Computed values

ruthenium aluminide (RuAl) (space group Pm-3m), randomly placed Zr atoms on Al sites, Al-site fraction 24%, overall site fraction 11.8/100, no phonons, direction-averaged | LDA + Kubo-Greenwood on PBEsol geometries | residual electrical resistivity: 47.9 micro-ohm cm | ratio of residual resistivity ρ0 to defect content: 4.1 μΩ cm per % of sites